DFT results

Calculations on CsSrCl3 (#63) with r2SCAN+rVV10 yield a ΔH_f of -2.7 eV/atom.
With DFT-r2SCAN, we obtain for ZrV2O7 (#166) a ΔH_f of -2.9 eV/atom.
Calculations on ordered K0.25Na0.75H (#221) with rev-vdW-DF2 yield a ΔH_f of -0.2 eV/atom.
Calculations on Cs2AuSb (#63) with r2SCAN+rVV10 yield a ΔH_f of -0.6 eV/atom.